Computed values

1. Mg2Si2SbPAs2 in P1, triclinic: GGA-PBEsol CBM effective mass 0.40 m_0